Simulation summary

We ran DFT-PBEsol on trigonal InCdGaF6 (P312) and found that its onset energy of strong light absorption (abs. coeff. 10/μm) is 3.220 eV, its reflectivity R(λ = 589 nm) is 9.046 %, its refractive index n (λ = 589 nm) is 1.860, its k (589 nm) is 0.000, its refractive index n (λ = 193 nm) is 1.567 and its k (193 nm) is 0.871.
When rhombohedral Li2TaBiO6 (R3) (+4.5% shear strain between [0001] and [11-20]) is calculated with DFT-r2SCAN, the onset energy of strong light absorption (abs. coeff. 10/μm) is 2.655 eV, the reflectivity R(λ = 589 nm) is 20.45 %, the refractive index n (λ = 589 nm) is 2.651, the k (589 nm) is 0.008, the refractive index n (λ = 193 nm) is 1.871 and the k (193 nm) is 1.454.
We ran DFT-r2SCAN on rhombohedral ordered Mg0.5Zn0.5S0.75Se0.25 (R3m) and found that its onset energy of strong light absorption (abs. coeff. 10/μm) is 4.147 eV, its reflectivity R(λ = 589 nm) is 16.10 %, its refractive index n (λ = 589 nm) is 2.340, its k (589 nm) is 0.000, its refractive index n (λ = 193 nm) is 2.486 and its k (193 nm) is 1.733.
When LuPO4 (I41/amd) (on the lattice of LuSbO4) is calculated with N12, the onset energy of strong light absorption (abs. coeff. 10/μm) is 5.518 eV, the reflectivity R(λ = 589 nm) is 8.908 %, the refractive index n (λ = 589 nm) is 1.851, the k (589 nm) is 0.000, the refractive index n (λ = 193 nm) is 2.419 and the k (193 nm) is 0.819.
When Sr3MoO6 (C2/m) is calculated with mBEEF, the onset energy of strong light absorption (abs. coeff. 10/μm) is 3.321 eV, the reflectivity R(λ = 589 nm) is 15.31 %, the refractive index n (λ = 589 nm) is 2.286, the k (589 nm) is 0.000, the refractive index n (λ = 193 nm) is 1.918 and the k (193 nm) is 0.072.
We ran SCAN+rVV10 on PbBiSe2F (P4/nmm) and found that its onset energy of strong light absorption (abs. coeff. 10/μm) is 1.092 eV, its reflectivity R(λ = 589 nm) is 49.74 %, its refractive index n (λ = 589 nm) is 3.078, its k (589 nm) is 2.805, its refractive index n (λ = 193 nm) is 1.124 and its k (193 nm) is 1.779.
We ran DFT-r2SCAN on rhombohedral Ca3Sn2GeF18 (R32) (on the lattice of Sr3Sn2GeF18) and found that its onset energy of strong light absorption (abs. coeff. 10/μm) is 7.147 eV, its reflectivity R(λ = 589 nm) is 2.755 %, its refractive index n (λ = 589 nm) is 1.398, its k (589 nm) is 0.000, its refractive index n (λ = 193 nm) is 1.575 and its k (193 nm) is 0.007.
We ran DFT-r2SCAN on Sb2SO6 (Ccce) and found that its onset energy of strong light absorption (abs. coeff. 10/μm) is 3.393 eV, its reflectivity R(λ = 589 nm) is 17.81 %, its refractive index n (λ = 589 nm) is 2.461, its k (589 nm) is 0.002, its refractive index n (λ = 193 nm) is 2.229 and its k (193 nm) is 1.495.
We ran DFT-PBEsol on PdGeS (Pca21) (-0.75% biaxial strain in the (010) plane) and found that its onset energy of strong light absorption (abs. coeff. 10/μm) is 0.958 eV, its reflectivity R(λ = 589 nm) is 54.79 %, its refractive index n (λ = 589 nm) is 4.898, its k (589 nm) is 2.924, its refractive index n (λ = 193 nm) is 1.448 and its k (193 nm) is 1.819.
When monoclinic Ca4HfPtO8 (P2/m) (-3% biaxial strain in the (010) plane) is calculated with DFT-PBEsol, the onset energy of strong light absorption (abs. coeff. 10/μm) is 3.175 eV, the reflectivity R(λ = 589 nm) is 17.10 %, the refractive index n (λ = 589 nm) is 2.410, the k (589 nm) is 0.016, the refractive index n (λ = 193 nm) is 2.270 and the k (193 nm) is 1.123.
We ran DFT-r2SCAN on trigonal SrSbAsO6 (P312) and found that its onset energy of strong light absorption (abs. coeff. 10/μm) is 4.904 eV, its reflectivity R(λ = 589 nm) is 9.092 %, its refractive index n (λ = 589 nm) is 1.863, its k (589 nm) is 0.000, its refractive index n (λ = 193 nm) is 1.859 and its k (193 nm) is 0.537.
When Bi2AlS4I (C2/m) (+2% biaxial strain in the (001) plane, other dimensions held) is calculated with DFT-HSE06, the onset energy of strong light absorption (abs. coeff. 10/μm) is 2.937 eV, the reflectivity R(λ = 589 nm) is 27.70 %, the refractive index n (λ = 589 nm) is 3.222, the k (589 nm) is 0.023, the refractive index n (λ = 193 nm) is 1.244 and the k (193 nm) is 1.579.